First-principles data

formula & symmetry & system & method & density of states within about 0.2 eV of the Fermi energy [states/eV per atom] & spin polarization ratio near the Fermi energy [%] & largest local magnetic moment (spin contribution) [μB] \\
\hline
CsLuMn2O6 & P-6m2 & at 1.5 GPa & PBE & 0.163 & 21.07 & 2.642 \\
rutile VO2 & P42/mnm & - & r2SCAN & 0.436 & 100 & 1.107 \\